DFT results

bixbyite In2O3 (Ia-3), Mg on In's site, charge 0, spin 1/2, on the In site with 6 O at a mean 2.19 Å, about C2 symmetry, nucleus: In with 6 O at 2.12 to 2.24 Å, 4.99 Å from the atom with the most spin, mean of 2 alike by DD-PBE0 on HSE06 geometries (remark: a lower, rearranged state exists; the isotropic part lacks core polarization) → indium-115 isotropic HFC constant -12.4 MHz, ¹¹⁵In dipolar hyperfine coupling T (A∥ = A$_{iso}$ + 2T) 0.49 MHz
indium gallium zinc oxide (InGaZnO$_4$) (P2/m), Zn monovacancy adjacent to an O monovacancy ($\mathrm{V_{Zn}}$–$\mathrm{V_{O}}$), Ga and Zn ordered in rows, charge +1, spin 1/2, on the O site with 2 Ga and 2 Zn at a mean 1.99 Å, about C1 symmetry, nucleus: In with 6 O at 2.12 to 2.23 Å, 2.22 Å from the atom with the most spin by DD-PBE0 on HSE06 geometries (remark: the isotropic part lacks core polarization) → indium-115 isotropic HFC constant -202 MHz, ¹¹⁵In dipolar hyperfine coupling T (A∥ = A$_{iso}$ + 2T) 2.80 MHz